First-principles data

1. Al₂NP in P3m1, (112̄0)-oriented surface, 8.6 Å thick film: MACE-MPA-0+D3(BJ) (machine-learned potential) surface formation energy 0.93 J m⁻²
2. hexagonal TaSi₂, (0001)-oriented surface, 13.2 Å thick film: DFT-PBE surface formation energy 2.36 J m⁻²
3. double perovskite Ba₂YNbO₆, (110)-oriented surface, 6.0 Å thick film: DFT-r2SCAN surface formation energy 1.34 J m⁻²
4. HfN in P63/mmc, (10-10) surface, 5.4 Å film: PET-MAD-S 1.6 (machine-learned potential) surface formation energy 2.38 J m⁻²
5. Sc₂InN₃ in I4/mmm, (110)-oriented surface, 9.2 Å thick film: DFT-PBEsol (remark: doubtful: it includes the strain energy of another functional's geometry) surface formation energy 1.15 J m⁻²
6. anatase-type IrO₂, (110)-oriented surface, 5.5 Å thick film: DFT-r2SCAN surface formation energy 1.71 J m⁻²
7. GaSb-I, (110)-oriented surface, 4.3 Å thick film: PET-OMAD-S (machine-learned potential) surface formation energy 0.46 J m⁻²
8. Sr₂TiSnO₆ in P4/mbm, (100)-oriented surface, 11.3 Å thick film: DFT-r2SCAN surface formation energy 1.23 J m⁻²
9. BaSeS in Cc, (010)-oriented surface, 9.9 Å thick film: PBE+D3 (remark: doubtful: it includes the strain energy of another functional's geometry) surface formation energy 0.62 J m⁻²
10. Ti₂HfCN₂ in I4/mmm, (110)-oriented surface, 6.6 Å thick film: PET-MAD-S 1.6 (machine-learned potential) surface formation energy 1.46 J m⁻²
11. PbSiGe₂ in R3m, (112̄0)-oriented surface, 6.3 Å thick film: PET-OMat-S (machine-learned potential) surface formation energy 0.43 J m⁻²
12. ZrPtGe in F-43m, (110) surface, 10.8 Å film: DFT-PBEsol surface formation energy 2.13 J m⁻²
13. TaWMo in Fmm2, (100)-oriented surface, 8.0 Å thick film: PET-MAD-S 1.6 (machine-learned potential) surface formation energy 3.58 J m⁻²
14. vacancy-ordered double perovskite Cs₂SnBr₆, (111)-oriented surface, 18.7 Å thick film: DFT-r2SCAN surface formation energy 0.08 J m⁻²
15. MnNiAl₂ in P4/mmm, (110)-oriented surface, 3.9 Å thick film: rev-vdW-DF2 (remark: doubtful: it includes the strain energy of another functional's geometry) surface formation energy 1.99 J m⁻²
16. CdIn₃ in P6₃/mmc, (0001)-oriented surface, 13.5 Å thick film: PBE+D3(BJ) (remark: doubtful: it includes the strain energy of another functional's geometry) surface formation energy 0.57 J m⁻²
17. InScO₃ in R3c, (112̄0)-oriented surface, 10.8 Å thick film: DFT-PBE (remark: doubtful: it includes the strain energy of another functional's geometry) surface formation energy 1.26 J m⁻²
18. TiMo₂ in Fmmm, (001)-oriented surface, 13.1 Å thick film: DFT-PBE (remark: doubtful: it includes the strain energy of another functional's geometry) surface formation energy 2.56 J m⁻²
19. Ge₂SSe in Cm, (010)-oriented surface, 5.8 Å thick film: DFT-PBEsol surface formation energy 0.44 J m⁻²
20. Au in Fm3̄m, (111)-oriented surface, 14.1 Å thick film: DFT-PBEsol surface formation energy 0.99 J m⁻² [lab value: Au (Fm-3m): mean surface energy 1.41 J/m² (at melting point, in vacuum, zero creep)]
21. Fe₂O₃ in R3̄c, (0001)-oriented surface, 4.4 Å thick film: r2SCAN+rVV10 (remark: doubtful: it includes the strain energy of another functional's geometry) surface formation energy 1.45 J m⁻² [lab value: Fe2O3 (R-3c): mean surface energy 1.357 J/m²]
22. GaAl₃O₆ in R3̄, (112̄0)-oriented surface, 7.3 Å thick film: PBE+D3(BJ) (remark: doubtful: it includes the strain energy of another functional's geometry) surface formation energy 2.09 J m⁻²
23. dhcp Co, (0001)-oriented surface, 13.9 Å thick film: DFT-r2SCAN (remark: doubtful: it includes the strain energy of another functional's geometry) surface formation energy 2.28 J m⁻² [lab value: Co (phase not stated): mean surface energy 2.282 J/m² (high temperature, printed temperature unit doubtful)]
24. PtNiGe₂ in Pmc2₁, (010)-oriented surface, 11.9 Å thick film: PET-OMat-S (machine-learned potential) surface formation energy 1.45 J m⁻²
25. CuP₂ in P2₁/c, (110)-oriented surface, 3.5 Å thick film: DFT-PBE (remark: doubtful: it includes the strain energy of another functional's geometry) surface formation energy 0.76 J m⁻²
26. PtCu₂ in P2₁/m, (010)-oriented surface, 5.4 Å thick film: MACE-MPA-0 (machine-learned potential) surface formation energy 1.65 J m⁻²
27. Mg₅S₃Se₂ in R3m, (112̄0)-oriented surface, 6.2 Å thick film: PBE+D3(BJ) (remark: doubtful: it includes the strain energy of another functional's geometry) surface formation energy 0.74 J m⁻²
28. PtInGa in F4̄3m, (110)-oriented surface, 10.9 Å thick film: revPBE (remark: doubtful: it includes the strain energy of another functional's geometry) surface formation energy 0.75 J m⁻²
29. Ni₂Ge in P6₃/mmc, (101̄0)-oriented surface, 6.9 Å thick film: PET-OMat-S (machine-learned potential) surface formation energy 1.59 J m⁻²
30. B1 SrS, (110)-oriented surface, 12.9 Å thick film: DFT-PBE surface formation energy 0.81 J m⁻²
31. rhombohedral Bi in R-3m, (11-20) surface, 11.3 Å film: DFT-PBEsol surface formation energy 0.45 J m⁻² [lab value: Bi (phase not stated): mean surface energy 0.5 J/m² (513 K)]
32. Mg₃Zn₂O₅ in C2/m, (100)-oriented surface, 13.1 Å thick film: DFT-PBE surface formation energy 2.37 J m⁻²